First-principles data

Crystal, System, Functional, Height of its centre of mass above the sheet's mid-plane [Å], Lateral distance of its centre of mass from the defect's centre [Å], Acute angle between the line from the molecule's S to the mean of its H and the sheet's normal [degrees], Bader charge of the molecule [e], Shortest distance from the molecule's H to the sheet's H [Å], Shortest distance from the molecule's S to the sheet's H [Å]
"one H2S molecule on isolated monolayer h-BN perforated by a ten-atom, two-ring pore with 8 edge atoms each passivated by one H", "the relaxed defect's two sides differ, and one is called the upper, at the transition state for passing through", r2SCAN+rVV10, 0.05, 0.27, 35, 0.00, 1.68, 2.47